Calculated properties

## Ag2CdGeTe3S in Cm
r²SCAN+rVV10 results
net moment: 0.00 μB/atom

## cubic Rb3Bi in Fm-3m, No. 225
r²SCAN+rVV10 results
net moment: 0.00 μB/atom

## Dy2NiTcO6 in P21/c
r²SCAN+U results
remark: 4f moments left out
net moment: 0.10 μB/atom

## NOF in P212121
rev-vdW-DF2 results
net moment: 0.00 μB/atom